PBEsol ΔSCF on r2SCAN+rVV10 geometries predicts that a Cl atom (bonded to Mo; 2.4 Å above the adsorbate-free surface's top heavy atom) of intact adsorbed MoOCl4 on clean m-HfO₂(-111) (coverage 0.76 per nm²) (remark: its lab check passed, but had no case like this) has a core-level Cl 2p3/2 binding energy (from the vacuum level of the adsorbate-free surface, calibrated to one measured line) of 204.26 eV.